Simulation summary

amorphous HfO₂ with a surface F density of 6.7 nm⁻², bis(cyclopentadienyl)ruthenium adsorbed, simulation cell cross-section 1.19 nm² by r2SCAN+rVV10 (remark: one patch of a glass that a learned potential made; the slab has a lower form) → shortest distance from the molecule's H to the surface's Hf 2.60 Å, net Bader charge on the adsorbed molecule 0.07 e